Computed values

At the BEEF-vdW on rev-vdW-DF2 geometries level, an ordered monolayer of the phosphonic acid C6H6F9O3P (R-PO(OH)2 → RPO3H* + ½ H2, R = 1H,1H,2H,2H-perfluorohexyl) on bare (111)-oriented iridium surface (2.62 molecules/nm², 1 per cell) (remark: not checked against measurements; a thicker slab probably binds a little more strongly) shows a SAM formation energy per molecule vs the unfunctionalized surface and gas-phase precursor (negative if exothermic) of -1.18 eV.

At the rev-vdW-DF2 level, *CH3CH(CH3)NH2 → *CH3CH(CH3)NH + *H on Ni2Al3(10-11) (Al-terminated) (remark: not checked against measurements) shows a reaction energy at infinite separation of the adsorbed species of -0.93 eV.

At the r2SCAN on PBEsol geometries level, rhodium atoms randomly occupying silicon lattice sites in rhodium silicide [Pnma] (12.0 defects per 100 lattice sites, i.e. 24% of the Si sublattice) (remark: the lattice partly rebuilt itself on relaxing; a cell changed shape, which a film might not allow; not fully relaxed) shows a Fermi-level DOS per atom of 0.55 states/(eV atom).

According to HSE06 + one-dimensional multiphonon theory, scandium substituting for silicon in sinoite (disilicon dinitride oxide) (total spin moment of 1 μB in the 0 charge state and 0 μB in the -1 charge state) (remark: from an extrapolated curve; near or past the s-wave limit, so it only shows fast capture; such values missed their lab check badly, and real capture can be far faster) has a direct multiphonon-emission cross section for valence-band hole capture at 300 K, q = -1 of 2.6e-12 cm², a direct multiphonon-emission cross section for valence-band hole capture at 150 K, q = -1 of 5.4e-12 cm², a direct multiphonon-emission cross section for valence-band hole capture at 450 K, q = -1 of 1.6e-12 cm², a direct multiphonon rate coefficient for hole capture at T = 300 K into the defect with initial charge q = -1 of 2e-05 cm³/s and a thermal activation energy of σp near 300 K, hole capture by the defect in charge state -1 of -0.03 eV.

According to HSE06, an interstitial silicon atom in BiSbTe3 [P2/m] (atomically ordered alloy) (remark: this charge state isn't settled) has a minimum Si–Te interatomic distance in charge state +4 of 2.48 Å, a minimum Si–Te interatomic distance in charge state +2 of 2.86 Å and a minimum Si–Te interatomic distance in charge state 0 of 2.45 Å.

At the rev-vdW-DF2 level, In at the coincidence interface between Cu(111) and bilayer graphene (area per solute 0.66 nm², commensurate at 12:13 surface cells, twist angle of 16.1°, in-plane strains of -1.5% and -1.5% in the graphene) (remark: not checked against measurements; an idealized interface, with no sites tried inside the graphene) shows an E_seg at the most favorable segregation site, relative to a substitutional site in bulk Cu (negative if bound) of -0.89 eV.

According to rev-vdW-DF2//r2SCAN+rVV10, the etch step *Ga + *NH2 + HF(g) + H2O(g) → *Ga-F + H2O(g) + NH3(g) (HF turning NH2 into NH3, with H2O as the proton's relay) on GaN(10-10) with each topmost Ga capped by one NH2 and each topmost N by one H (simulation box with 0.99 nm² in-plane area) (remark: not checked against measurements) has an Ea from an intermediate of 0.42 eV, an energy of the transition state with respect to the infinitely separated reactants of -1.19 eV and a reverse activation energy from an intermediate of 0.23 eV.

At the r²SCAN level, an ordered substitutional alloy with As occupying 1/16 of the W sites in tungsten [Im-3m] (W15As (Pm-3m), neutral cell, [100] uniaxial tension with lateral and shear stresses relaxed) shows a length of the most stretched W–W bond at 12.5% tensile strain of 3.597 Å, a length of the most stretched W–W bond at 14.2% tensile strain of 3.642 Å, a length of the most stretched W–W bond at 15% tensile strain of 3.671 Å, a length of the most stretched W–W bond at 16.2% tensile strain of 3.696 Å and a length of the most stretched W–W bond at 17.5% tensile strain of 3.724 Å.

At the RPBE//r2SCAN+rVV10 level, the etch step COF2(g) → COF (on 1 P) + F (on 1 In) (COF2 breaking its C-F bond) on InP(110) at zero adsorbate coverage (periodic surface cell, 1.47 nm² in area) (remark: not checked against measurements; the path starts from an adduct; the saddle covers only a later part of the step; the saddle covers only part of the step) shows an energy barrier for the back reaction of 0.60 eV.

At the LC-ωPBE-D3(BJ)/SMD//B3LYP-D4 level, Si–N bond cleavage by aqueous HF2⁻ in the silicon nitride cluster model SiF3-N(SiH3)2 (6 extra explicit H2O, [etchant] = 1 M, associative pathway) (remark: this method missed its lab check; rough, as its top isn't a saddle; ωB97M-V's Si-N barriers are far below those from measured etch rates) shows a largest free energy barrier at 25 °C measured from the reactants or any preceding minimum of 39.0 kJ mol⁻¹ and a log10 of the per-bond transition state theory rate in s⁻¹ at 25 °C in 1 M etchant of 6.0.

At the HSE06 level, chromium substituting for cadmium in cadmium telluride shows a minimum Cr–Te interatomic distance in charge state +1 of 2.68 Å, an off-center distance of the Cr dopant, charge state +1 of 0.06 Å, a minimum Cr–Te interatomic distance in charge state 0 of 2.72 Å, an off-center distance of the Cr dopant, charge state 0 of 0.03 Å, a minimum Cr–Te interatomic distance in charge state -1 of 2.76 Å and an off-center distance of the Cr dopant, charge state -1 of 0.05 Å.

At the r2SCAN on r2SCAN+rVV10 geometries level, a Ta atom (bonded to 5 N, and to N of the surface) of intact adsorbed Ta(NMe2)5 on clean (100) facet of the cubic polymorph of TaN (distorted structure) (adsorbed at a surface density of 0.65 × 10¹⁴ per cm²) (remark: the thin slab distorts; the surface is metastable, as it has a lower form; partly dissociated, with a bond stretched by over 18%) shows an atoms-in-molecules (AIM) charge on Ta in the ground state of 2.53 e, a QTAIM charge of Ta in the presence of the core hole, including the hole's charge of 2.06 e and an increase in the adsorbate's Bader electron population with the core hole (an overestimate of the charge transfer) of 1.13.

At the r²SCAN level, an Mo atom inserted into amorphous SiO2 (charge state q = 0, arithmetic mean over cells) (remark: a learned potential made the glass; charge or spin leaves the guest in some cells; an electronic state is unsure) shows a saddle-point strain energy of the amorphous network during migration of 0.77 eV.

According to r2SCAN+rVV10 on rev-vdW-DF2 geometries, an ordered monolayer of the carboxylic acid C7H6O2 (R-COOH → RCOO* + ½ H2, R = phenyl) on bare (111)-oriented silver surface (3.47 molecules/nm², 1 per cell) (remark: not checked against measurements) has a SAM formation energy per molecule vs the unfunctionalized surface and gas-phase precursor (negative if exothermic) of -0.72 eV and a Φ_bare of 4.51 eV.

According to RPBE//rev-vdW-DF2, H elimination from adsorbed cyclo[C(CHCH2)CCCHCH] to adsorbed cyclo[C(CHCH)CCCHCH] plus adsorbed H on the Al-terminated NiAl(100) surface has an activation energy from the adsorbed reactant of 0.51 eV.

According to HSE06, tantalum substituting for hafnium paired with silicon substituting for hafnium in ordered Hf0.5Zr0.5O2 [Pc] (polar orthorhombic phase, Hf and Zr in alternate (001) planes, charge 0, spin 1/2, about C1 symmetry, nucleus: Zr with 7 O at 2.06 to 2.26 Å, 3.35 Å from the atom with the most spin) (remark: hardly checked against measurements for such a metal; this charge is never the stable one; the isotropic part lacks core polarization) has a Zr-91 spin-dipolar hyperfine constant A_dip (A∥ = A_iso + 2A_dip) of -0.77 MHz.

According to RPBE//rev-vdW-DF2, SiH3Cl(ads) → SiH2Cl(ads) + H(ads) on Si-terminated IrSi(011), axes b < a < c, at an Si precoverage of 7.6 nm⁻² (slab area 1.57 × 10⁻¹⁴ cm² per cell) (remark: not checked against measurements) has a reaction energy at infinite separation of the adsorbed species of -1.03 eV.

At the HSE06 level, aluminum substituting for boron in hexagonal boron nitride (total spin moment of 1 μB in the -1 charge state and 0 μB in the -2 charge state) (remark: one charge is never the lowest (negative U)) shows a (-/2-) double acceptor level above the valence band of 5.14 eV and a (-/2-) double acceptor level below the conduction band of 0.40 eV.

At the r2SCAN+rVV10 level, a C atom (in C9H24N3Ti; bonded to 3 H and N; C-N 1.44 Å) of reacted Ti(NEtMe)4 (split into C9H24N3Ti (on Si and Ti) and C3H8N (on Ti)) on pristine (001) facet of C54-type TiSi2 (adsorbed at a surface density of 0.64 × 10¹⁴ per cm²) (remark: the thin slab distorts; the surface is metastable, as it has a lower form; other products may be lower) shows a smallest bond length d(C–H) of 1.10 Å, a distance from C to its farthest bonded H neighbor of 1.12 Å and a z coordinate relative to the highest non-hydrogen atom of the slab without adsorbate of 2.7 Å.

At the ωB97M-V/C-PCM//B3LYP-D4 with no outer waters level, [NbO(C2H3O2)(OH)2(H2O)2](aq) + C2H4O2(aq) = [NbO(C2H3O2)(C2H4O2)(OH)2(H2O)](aq) + H2O (ligand, in any protonation state: acetate) (remark: not checked against measurements, and ωB97M-V/SMD's mean absolute error on binding constants is 9.3 log units) shows a log10(Keq) at T = 25 °C of -0.8.

At the LDA level, perovskite CaTiO3 with 1 In for Ti and 1 F for O in 8 formula units (lowest arrangement found, stress-free, space group P1, pseudocubic axes a ≤ b ≤ c) (remark: not checked against measurements) shows a length of lattice vector a of 3.781 Å, a b of 3.796 Å, a lattice constant c of 3.816 Å, a V/f.u. of 54.73 Å^3, a ⟨B–X–B⟩ angle (B = octahedral cation, X = bridging anion) of 150.8 ° and a max(abs(α − 90°), abs(β − 90°), abs(γ − 90°)) of 1.6 °.

According to r²SCAN, an O atom (bonded to 2 In and 2 Zn at 1.95 to 2.16 Å) in amorphous mixed oxide of indium, gallium and zinc in the atomic proportions 5:1:6 (undefected host, quenched structure no. 6) (remark: such values missed their lab check; a learned potential made the glass) has a ¹⁷O quadrupole coupling constant (C_Q) of 1.84 MHz and an EFG asymmetry parameter η of 0.51.

According to r²SCAN, an O atom (bonded to 1 In, 1 Ga and 2 Zn; 3.22 Å from the defect) at an O vacancy holding one H (charge -1; as H on metal; the missing O was bonded to 2 In, 1 Ga and 1 Zn; nearest metals In at 2.0 Å, In at 2.2 Å, Zn at 2.5 Å, Ga at 3.0 Å and Zn at 3.1 Å) in amorphous mixed oxide of indium, gallium and zinc in the atomic proportions 2:1:3 (remark: not checked against measurements; a learned potential made the glass; metals trap two of the electrons, and in HSE06 such forms are almost never as stable as charge +1; without the cell's charged background, about 0.2 eV higher per unit of positive charge; with the core hole its sign may differ) has an initial-state chemical shift of the O 1s binding energy from its mean in the defect-free film of 0.36 eV and an initial-state O 1s core-level shift (CLS) from the same atom's binding energy in the pristine structure of 0.12 eV.

At the r2SCAN+rVV10 level, the reaction O-H* + ZrCp(NMe2)3 → O-Zr(C5H5)(NMe2)2* + HNMe2 (first ligand exchange) on Ge(100)-(2×1) with OH-Ge-Ge-H dimers, all oriented the same way along the row (slab model with a 1.28 nm² lateral cell) shows a formed Zr-O bond length in the final state (FS) of 1.95 Å.